Computed values

Within LAK on r2SCAN geometries, an O atom (bonded to 2 In and 1 Ga; to 2 In and 2 Ga without the defect; 3.96 Å from the defect) at an O vacancy holding two H (charge +2; as one H on metal and a hydroxyl; the missing O was bonded to 1 In, 1 Ga and 1 Zn; nearest metals Ga at 1.6 Å, Zn at 2.0 Å, Zn at 3.0 Å, In at 3.0 Å and In at 3.6 Å) in amorphous InGaZnO4 of low density (5.24 g/cm³) (remark: such values missed their lab check; a learned potential made the glass) is found to have a ¹⁷O NMR quadrupolar coupling parameter C_Q of -2.44 MHz.
H-atom loss on electron ionization of gaseous BH3(AsH3) (products: BH2(AsH3)⁺ + H + 2 e⁻) was studied in CCSD(T)//ωB97X-D3(BJ) (remark: not checked against measurements), where its thermochemical reaction threshold ΔE(0 K) equals 10.52 eV.
Within r2SCAN, N on O's site in amorphous In-Ga-Zn oxide (In:Ga:Zn = 4:2:3) (charge +1, as N bonded to an O, with O bonded to Zn at 2.11 Å, In at 2.13 Å, and N bonded to Zn at 2.04 Å, In at 2.12 Å, In at 2.26 Å) (remark: a learned potential made the glass) is found to have an O–N distance of 1.556 Å, a highest local vibrational mode frequency of the defect (harmonic, frozen host) of 700 cm-1, a Bader partial charge on that oxygen of -0.89 e and a Bader partial charge on that nitrogen of -0.85 e.
The reaction HfI4 → HfI3* + I* (opening one of the surface's Si-Si bonds) on Si(100)-(2×1), with one H on each dimer atom (1.18 nm² cell) was studied in r2SCAN+rVV10 (remark: not checked against measurements), where its reaction energy before product desorption, relative to the separated reactants equals 1.75 eV.
CH3OH* → CH2OH* + H* on ethylbenzene-precovered Ru(10-15) (1.8 molecules/nm²) (1.69 nm² cell, PhEt: ethylbenzene) was studied in optB88-vdW//rev-vdW-DF2 (remark: the same calculation in rev-vdW-DF2 missed its lab check on clean surfaces' barriers; the clean surface's cell may differ in width), where its ΔETS relative to the clean surface (gas-phase reference for both) equals 0.41 eV.
Within ωB97M-V//ωB97X-D3(BJ), SeH⁺ formation via neutral loss of NCO from SeH(NCO)⁺ in the gas phase (remark: not checked against measurements) is found to have a dissociation energy at 0 K of 3.09 eV.
Within HSE06+rVV10 on r2SCAN+rVV10 geometries, single Rh atom on freestanding pristine monolayer PtS2 in the 1T phase (remark: the same calculation in r2SCAN+rVV10 missed its lab check; may not be converged) is found to have a saddle-point energy for passing through, measured from the free-atom limit of 0.17 eV.
Within r2SCAN + one-dimensional multiphonon theory with HSE06 coupling, Hg on Si's site in β-Si3N4 (P63/m) (net spin 1 μB at charge -3 and 0 μB at charge -4) (remark: it has rearranged away from the named sites; one charge is never the lowest (negative U); an unsure charge correction; other routes probably dominate; the repulsion is overstated; such values missed their lab check badly, and real capture can be far faster) is found to have a direct multiphonon electron capture cross-section at room temperature, charge state -3 of 3.6e-24 cm².
Within ωB97M-V//ωB97X-D3(BJ), the gas-phase ion-pair formation e⁻ + GeH2(thf) → GeH(thf)⁺ + H⁻ + e⁻ (thf: tetrahydrofuran) (remark: not checked against measurements) is found to have a thermochemical reaction threshold ΔE(0 K) of 8.00 eV.
Within harmonic transition-state theory on RPBE//rev-vdW-DF2, CCHCHCHCC* → CCCHCHCC* + H* on Mo(321) is found to have a base-10 logarithm of the forward reaction rate constant in s⁻¹ at 200 °C of 3.7, a base-10 logarithm of the forward reaction rate constant in s⁻¹ at 300 °C of 5.4, a base-10 logarithm of the forward reaction rate constant in s⁻¹ at 400 °C of 6.6 and a log10(k_rev/s⁻¹) at 300 °C, per site at unit coverages of 1.0.
Within transition-state theory on rev-vdW-DF2//r2SCAN+rVV10, the reaction [C6H6N]* + MoCl5 → Cl* + [C6H6N]MoCl4 at a full inhibitor layer of aniline (bound by aniline + OH* → C6H6N* + H2O; 4.2 per nm²) on Cu2O(100) with 5.6 bridging OH per nm² (a model of copper's native oxide) (1.43 nm² cell, gas at 10 Pa) (remark: not checked against measurements; a surface atom is drawn up, over an unknown barrier; from a constrained structure, not a true saddle; in the adsorbed product the ligand only bridges to the surface; its electronic state is in doubt; other bonds change too; the adsorbed precursor is ionized, so this holds only at about one per cell; with estimated vibrations) is found to have a lg(r_net / s⁻¹) per site, competing pathways excluded, T = 250 °C of -15.4, a lg(r_net / s⁻¹) per site, competing pathways excluded, T = 400 °C of -12.0 and a lg(r_net / s⁻¹) per site, competing pathways excluded, T = 550 °C of -9.7.
Within TASK on r2SCAN+rVV10 geometries, a zero-bias MIM junction of FE Hf0.5Zr0.5O2(001) (Pca2_1) with Nb(110) on both sides (8-cation-layer monodomain ordered-alloy film, abrupt interfaces, body-centered cubic niobium strained to match, cubic fluorite as the polarization reference) (remark: the same calculation in r2SCAN+rVV10 missed its lab check; includes any change in the interface's bonding) is found to have a switching-induced shift of the electron injection barrier (P away from minus toward the electrode) of 0.27 eV.